SrAlSbTe4 (P6_3mc) by r²SCAN => formation energy from the elements -0.74 eV per atom
IrP2 (P21/c) by r²SCAN => formation energy from the elements -0.83 eV per atom
Ni2FeCl7 (P1) by r2SCAN+rVV10 => formation energy from the elements -1.11 eV per atom
ScNiSi (P6_3/mmc) by r²SCAN => formation energy from the elements -0.82 eV per atom